DFT results

DFT-r2SCAN predicts that the (101̄0) CdZn₂Se₃ surface (P6₃mc, no. 186) (7.1 Å thick) has an E_vac − E_CBM of 3.9 eV.
TPSS predicts that the (112̄0) wurtzite AlSb surface (P6₃mc, no. 186) (8.8 Å thick) has an E_vac − E_CBM of 3.7 eV. Experiment gives AlSb (F-43m) an electron affinity of 3.64 eV.
DFT-PBE gives the (112̄0) Cd₂AsCl surface (P3m1, no. 156) (6.8 Å thick) an E_vac − E_CBM of 4.2 eV.
HSE06@PBE predicts that a sheet of Sn₄S₇Se (Cm, no. 8) (layer number N = 1) (remark: doubtful) has an E_vac − E_CBM of 5.0 eV.
PBEsol+D3 gives the (100) surface of orthorhombic MgSiN2 (Pna21) (10.6 Å film) an E_vac − E_CBM of 2.4 eV.
HSE06@PBE gives the (112̄0) PbCdSSe surface (P3m1, no. 156) (6.1 Å thick) an E_vac − E_CBM of 3.5 eV.
LAK gives a sheet of Sn₂SSe₃ (P2₁/m, no. 11) (layer number N = 1) an E_vac − E_CBM of 5.0 eV.
DFT-PBEsol predicts that the (010) surface of Ca2PbO4 (Pbam) (9.7 Å film) has an E_vac − E_CBM of 3.5 eV.
RPBE predicts that the (101̄0) 2H-SiC surface (P6₃mc, no. 186) (10.7-Å-thick slab passivated with hydrogen) has an E_vac − E_CBM of 2.1 eV.
HSE06@PBE gives a sheet of ZrPtS₂Se₂ (Pm, no. 6) (layer number N = 1) (remark: doubtful) an E_vac − E_CBM of 5.0 eV.
PBE0@PBE predicts that a sheet of SnSSe (C2/m) (2 layers) has an E_vac − E_CBM of 4.8 eV.
HSE06@PBE predicts that a neutral tellurium vacancy (next to 3 Sb and 3 Sn) in a sheet of SnBiSbTe₄ (28-atom host supercell) (remark: doubtful) has an E_vac − E_CBM of 4.1 eV.
DFT-HSE06 predicts that the (010) TiO₂ surface (Pnma, no. 62) (9.4 Å thick) has an E_vac − E_CBM of 4.0 eV. Experimentally, TiO2 (phase not stated) has an electron affinity of 4.1 eV.
HSEsol predicts that the (010) surface of TaVO5 (P21/m) (3.7 Å film) has an E_vac − E_CBM of 4.6 eV.
DFT (LDA) gives a sheet of MoO3-II (P21/m) (2 layers) an E_vac − E_CBM of 7.1 eV. Measurements on MoO3 (Pnma) find an electron affinity of 6.4 eV.
rev-vdW-DF2 gives a sheet of CdPSe₃ (R3̄, no. 148) (2L) an E_vac − E_CBM of 4.7 eV.
DFT-PBEsol gives a (110) slab of argutite (GeO₂) (9.4 Å thick) an E_vac − E_CBM of 6.3 eV.
DFT-r2SCAN gives the (112̄0) MgZn₄S₄Se surface (R3m, no. 160) (3.9 Å thick) an E_vac − E_CBM of 3.0 eV.
DFT (LDA) predicts that the (11-20) surface of wurtzite GaSb (P63mc) (6.4 Å film) has an E_vac − E_CBM of 4.7 eV. Experiment gives GaSb (zincblende, F-43m) an electron affinity of 4.03 eV (300 K).
PBEsol+U gives the (112̄0) Zn₂SeTe surface (P3m1, no. 156) (4.1 Å thick) an E_vac − E_CBM of 3.1 eV.
PBE+D3(BJ) gives a sheet of SnPtS₂Se₂ (C2/m, no. 12) (2L) an E_vac − E_CBM of 4.8 eV.
HSE06@PBE predicts that a sheet of InGa₃Se₄ (P2₁/m, no. 11) (layer number N = 1) (remark: doubtful) has an E_vac − E_CBM of 3.6 eV.
HSE03 predicts that a sheet of W₂S₃Te (Pmc2₁, no. 26) (2L) (remark: doubtful) has an E_vac − E_CBM of 3.2 eV.
DFT-PBE predicts that a sheet of WTe2 has an E_vac − E_CBM of 3.6 eV.